1. WHfO$_{5}$ in C2/m, 86% unlike-species pairs, Cm ordering: PBE (remark: doubtful: it includes the strain energy of another functional's geometry) energy relative to the ordered Pm structure -79.21 meV/atom
2. AlGaInScN$_{4}$ in P1, 56% unlike-species pairs, P1 ordering: PBE energy relative to the ordered Pm structure -1.314 meV/atom